Simulation summary

Crystal & Space group & Functional & Heat of formation [eV atom⁻¹] \\
\hline
tetragonal TiTaO$_{4}$ & #109 & r2SCAN+U & -3.2 \\
rhombohedral Ba$_{6}$SrZr(BO$_{3}$)$_{6}$ & #148 & r²SCAN & -3.1 \\